| crystal | space group | system | functional | electron work function [eV] |
|---|---|---|---|---|
| Ti2IrSi2 | P4/mbm, #127 | (1 0 0) surface plane, d_slab = 12.2 Å | DFT-LDA | 4.41 |